DFT results

## SnGeMnTe4 (Cm)
DFT-r2SCAN results
formation energy: -0.21 eV per atom

## BaMn2SbAs (I4mm)
PET-OMat-S (machine-learned potential) results
remark: not the ground state
formation energy: -0.41 eV per atom

## Nb3ZnPt4 (I4/mmm)
PET-OMat-S (machine-learned potential) results
formation energy: -0.49 eV per atom

## KInO2 (P6_3/mmc)
MS2 results
remark: doubtful: it includes the strain energy of another functional's geometry
formation energy: -1.64 eV per atom

## Cu3Ag (I4/mmm)
MACE-MPA-0 (machine-learned potential) results
formation energy: 0.09 eV per atom

## RbKS (P4_2/mmc)
DFT-r2SCAN results
formation energy: -1.23 eV per atom

## LiO8 (F222)
SevenNet-l3i5 (machine-learned potential) results
formation energy: -0.28 eV per atom

## Hf2CN (Pmma)
PET-OMat-S (machine-learned potential) results
formation energy: -1.31 eV per atom

## ordered AgAl0.5Ga0.5S1.5Te0.5 (P1)
MACE-MPA-0 (machine-learned potential) results
formation energy: -0.54 eV per atom

## ZnCuGaAl (Cmme)
PET-OMat-S (machine-learned potential) results
remark: doubtful: it relaxed to a cell whose proportions differ from the given one's by over 8%
formation energy: -0.02 eV per atom

## ordered YNiGe0.5Si0.5 (P-6m2)
WC results
remark: doubtful: it includes the strain energy of another functional's geometry
formation energy: -0.82 eV per atom

## CsRbH2Cl4 (I422)
PET-OMat-S (machine-learned potential) results
formation energy: -1.43 eV per atom

## La2Ni2ON3 (Fmmm)
DFT-PBEsol results
formation energy: -1.03 eV per atom

## WTiAl10 (P312)
SG4 results
formation energy: -0.17 eV per atom

## ordered Hf0.5Zr0.5TaSi (Fmm2)
vdW-DF-cx results
remark: doubtful: it includes the strain energy of another functional's geometry
formation energy: -0.69 eV per atom

## Ta5WN6 (P-6)
DFT-HSE06 results
remark: doubtful: it includes the strain energy of another functional's geometry
formation energy: -1.06 eV per atom

## Ba3LaO4 (C2/m)
DFT-r2SCAN results
formation energy: -2.86 eV per atom

## Ru5CoAl6 (P4/mmm)
DFT-PBEsol results
formation energy: -0.62 eV per atom

## KLaSi2O6 (Fm-3m)
DFT-r2SCAN results
formation energy: -2.84 eV per atom

## ordered Rb0.5Li0.5O3 (C2/m)
DFT-r2SCAN results
formation energy: -0.49 eV per atom

## ZrP (Fm-3m)
DFT (LDA) results
formation energy: -1.46 eV per atom

## MgSbSeSI (C2/m)
DFT (LDA) results
formation energy: -0.89 eV per atom

## ordered Mg0.2Zn0.8O (I-4)
DFT-PBEsol results
formation energy: -1.70 eV per atom

## SrAu2Zn2 (I4/mmm)
TPSS results
formation energy: -0.44 eV per atom

## Sr2IrRuFe2Pb4 (C222)
DFT (LDA) results
remark: doubtful: it includes the strain energy of another functional's geometry
formation energy: 0.16 eV per atom

## TiZrSnSe6 (R3)
DFT-r2SCAN results
remark: doubtful: it includes the strain energy of another functional's geometry
formation energy: -1.04 eV per atom

## In3Li (Pm-3m)
DFT-HSE06 results
remark: doubtful: it includes the strain energy of another functional's geometry
formation energy: -0.18 eV per atom

## YInV2O8 (I-4)
DFT-PBEsol results
formation energy: -2.55 eV per atom

## AgCuSn (Amm2)
PET-OMat-S (machine-learned potential) results
formation energy: 0.15 eV per atom

## SrRh2Zn (R-3m)
DFT-PBEsol results
formation energy: -0.24 eV per atom

## YAuOSe (P4/nmm)
DFT-HSE06 results
formation energy: -1.98 eV per atom

## NaLiMgS2 (P3m1)
r²SCAN+D3(BJ) results
formation energy: -1.60 eV per atom